We ran DFT-r2SCAN on a neutral V_Nb center in SrNbO3 (space group I4/mcm) (30-atom supercell) and found that its density of states within about 0.4 eV of the Fermi level is 0.089 states/eV per atom.

We ran DFT-HSE06 on a neutral Ni_i center in SrMoNiP2 (space group I-4m2) (25-atom supercell) and found that its density of states within about 0.4 eV of the Fermi level is 0.358 states/eV per atom.

We ran r2SCAN+SOC on Y substituting for Sr (16-fold site) in Sr5Ga9 (space group R-3m) (1 in 10) and found that its density of states within about 0.4 eV of the Fermi level is 0.347 states/eV per atom.

We ran r2SCAN+rVV10 on Ag substituting for Rh in HfIrRh2 (space group P4/mmm) (1 in 16) and found that its density of states within about 0.4 eV of the Fermi level is 0.763 states/eV per atom.